Calculated properties

zinc-blende SiGe in F-43m, S on Si's site, an ordered alloy, charge 0, Td symmetry, atom: the defect's S, with 4 Ge as neighbours; DFT (r2SCAN) (remark: the cell may be too small; may depend on the cell's size and k-points); ωE (stiffest axis, all other atoms clamped): 182 cm^-1; middle principal Einstein frequency of the atom with the rest of the lattice held fixed: 182 cm^-1; single-atom vibrational frequency in the softest direction with all other atoms frozen: 181 cm^-1
wurtzite AlN, defect pair of a beryllium-for-aluminum substitution and a silicon-for-aluminum substitution (BeAl–SiAl), charge 0, C1 symmetry, atom: the defect's Si, with 4 N as neighbours; DFT (r2SCAN); ωE (stiffest axis, all other atoms clamped): 576 cm^-1; middle principal Einstein frequency of the atom with the rest of the lattice held fixed: 540 cm^-1; single-atom vibrational frequency in the softest direction with all other atoms frozen: 527 cm^-1
4H-SiC in P63mc, F on C's site next to Sc on Si's site, 4H polytype, charge +2, C1 symmetry, atom: the defect's F, with 2 Si and 1 Sc as neighbours; PBEsol at r2SCAN's lattice; ωE (stiffest axis, all other atoms clamped): 398 cm^-1
α-Al2O3, defect pair of a carbon-for-aluminum substitution and a chlorine-for-oxygen substitution (CAl–ClO), charge +1, C1 symmetry, atom: the defect's C, with 3 O as neighbours; DFT (r2SCAN); ωE (stiffest axis, all other atoms clamped): 1002 cm^-1; middle principal Einstein frequency of the atom with the rest of the lattice held fixed: 863 cm^-1; single-atom vibrational frequency in the softest direction with all other atoms frozen: 736 cm^-1
C-type Sc2O3, defect pair of an aluminum-for-scandium substitution and a fluorine-for-oxygen substitution (AlSc–FO), charge +1, C1 symmetry, atom: the defect's Al, with 5 O and 1 F as neighbours; HSE06 at r2SCAN's lattice; ωE (stiffest axis, all other atoms clamped): 423 cm^-1
diamond (C), defect pair of a substitutional nitrogen impurity and a substitutional nitrogen impurity (NC–NC), charge +1, D3d symmetry, atom: one of the defect's two N, with 3 C as neighbours; DFT (r2SCAN); ωE (stiffest axis, all other atoms clamped): 929 cm^-1; middle principal Einstein frequency of the atom with the rest of the lattice held fixed: 926 cm^-1; single-atom vibrational frequency in the softest direction with all other atoms frozen: 769 cm^-1
HfZrO4 in Pc, C on O's site next to N on O's site, polar orthorhombic phase, Hf and Zr in alternate (001) planes, charge +3, at a 4-fold site of O and a 3-fold site of O, C1 symmetry, atom: the defect's N, with 1 C, 2 Hf, 2 Zr and 4 O as neighbours; DFT (r2SCAN) (remark: the structure may be metastable in r2SCAN); ωE (stiffest axis, all other atoms clamped): 1009 cm^-1; middle principal Einstein frequency of the atom with the rest of the lattice held fixed: 632 cm^-1; single-atom vibrational frequency in the softest direction with all other atoms frozen: 401 cm^-1
zinc-blende InP in F-43m, P on In's site next to P on In's site, charge 0, C1 symmetry, atom: the defect's P with the shorter distance to its nearest P, with 3 P as neighbours; DFT (r2SCAN) (remark: further local modes may be missing); ωE (stiffest axis, all other atoms clamped): 348 cm^-1; middle principal Einstein frequency of the atom with the rest of the lattice held fixed: 301 cm^-1; single-atom vibrational frequency in the softest direction with all other atoms frozen: 231 cm^-1